Computed values

Formula & Space group & Method & Remark & ΔE$_f$ [eV/atom] & measured \\
\hline
chalcopyrite CdSnP$_2$ & - & HSE06 hybrid DFT & - & -0.17 & formation enthalpy = -89.8 kJ/mol \\
Na2Cu2ZrTe4 & C2/m & SevenNet-0 (machine-learned potential) & - & -0.69 & - \\
Ni3B & R-3c & RPA@r2SCAN & - & -0.02 & Ni3B (orthorhombic, Pnma): formation enthalpy = -88.9 kJ/mol, or -0.23 eV/atom (298 K) \\
CuAg & No. 187 & DFT (PBEsol) & - & 0.13 & - \\
AgCu$_2$SbTe$_4$ & No. 121 & DFT (PBEsol) & - & 0.00 & - \\
TiTaNi & Fmmm & optPBE-vdW & doubtful: it includes the strain energy of another functional's geometry & -0.26 & - \\
CdGeTeO6 & P312 & DFT (PBEsol) & - & -1.35 & - \\
PdInSb & No. 69 & DFT (PBEsol) & - & -0.33 & - \\
ordered Hf$_{0.75}$Zr$_{0.25}$O$_2$ & No. 10 & DFT-LDA & doubtful: it includes the strain energy of another functional's geometry & -3.81 & - \\
Ag$_2$HgSbTe$_4$ & No. 121 & r2SCAN+SOC & - & -0.06 & - \\
CdI2Cl & C2 & r2SCAN meta-GGA & doubtful: it relaxed to a cell whose proportions differ from the given one's by over 8% & -0.75 & - \\
Ti3Pt2NiGa3 & P-62m & PET-OMat-S (machine-learned potential) & - & -0.74 & - \\
Co$_3$In$_2$Ge$_2$ & No. 71 & DFT-LDA & doubtful: it includes the strain energy of another functional's geometry & -0.10 & - \\
CsK3NaH5 & Cm & r2SCAN meta-GGA & - & -0.24 & - \\
Mg$_2$Zr$_2$Li & No. 139 & r2SCAN meta-GGA & - & 0.18 & - \\
Rb$_2$Li$_2$SSe & No. 99 & PET-OMat-S (machine-learned potential) & - & -1.19 & - \\
NaSr$_2$AcTe$_2$Se$_2$ & No. 10 & MS-B86bl & - & -1.75 & - \\
V3NbN4 & Pmm2 & DFT (PBEsol) & - & -1.31 & - \\
CsKNa$_2$Te$_2$ & No. 99 & MS0 & - & -1.11 & - \\
Pb3ZnS2Te2 & R3m & DFT (PBEsol) & - & -0.29 & - \\
LiHgI$_3$ & No. 12 & DFT-LDA & doubtful: it includes the strain energy of another functional's geometry & -0.96 & - \\
RuNO$_2$F$_6$ & No. 65 & r2SCAN+D3(BJ) & - & -1.45 & - \\
B2 AuMg & Pm-3m & PBEsol+D3(BJ) & - & -0.63 & - \\
RbRhTe$_2$ & No. 166 & TM & - & -0.64 & - \\